compound	space group	case	theory	result
Ta$_2$PtGa$_3$	R$\bar{3}$m	using the Ta$_2$PtCu$_3$ cell parameters	PET-OMat-S (machine-learned potential)	minimum optical phonon frequency ω$_{min}$ at the Γ point (imaginary modes negative) 46.76 cm-1
Nb$_4$ZnAlC$_2$	P$\bar{6}$m2	-	DFT-PBEsol	E$_{form}$ -0.5 eV per atom
ScCuPtSn	F$\bar{4}$3m	-	rev-vdW-DF2	E$_{form}$ -0.6 eV per atom
LaZn2Ge2	P-3m1	-	DFT-HSE06	minimum optical phonon frequency ω$_{min}$ at the Γ point (imaginary modes negative) 59.58 cm-1